Calculated properties

Within r²SCAN, GaTaHfC in P-3m1 (+1% biaxial strain in the (11-20) plane) is found to have a strain along the (11-20) plane normal of -0.554 %.
Within r²SCAN, hexagonal GaInO3 in P6_3/mmc (+1.6% biaxial strain in the (11-20) plane) is found to have a strain along the (11-20) plane normal of -1.502 %.
ZnCuAs in P6_3mc (+0.8% biaxial strain in the (11-20) plane) was studied in r²SCAN, where its strain along the (11-20) plane normal equals -0.658 %.
Ga4P3As in P3m1 (-0.5% biaxial strain in the (11-20) plane) was studied in r²SCAN, where its strain along the (11-20) plane normal equals 0.266 %.
Within r²SCAN, wurtzite BN (+1% biaxial strain in the (11-20) plane) is found to have a strain along the (11-20) plane normal of -0.192 %.
IrBaF6 in R-3m (+1.5% biaxial strain in the (11-20) plane) was studied in r²SCAN (remark: doubtful: the cells may be in different spin or electronic states, so their differences needn't come from the stated change), where its strain along the (11-20) plane normal equals -1.581 %.
BiInO2 in P6_3/mmc (-3.6% biaxial strain in the (11-20) plane) was studied in r²SCAN, where its strain along the (11-20) plane normal equals 3.653 %.
alpha-Ta2C in P-3m1 (-0.8% biaxial strain in the (11-20) plane) was studied in r²SCAN, where its strain along the (11-20) plane normal equals 0.510 %.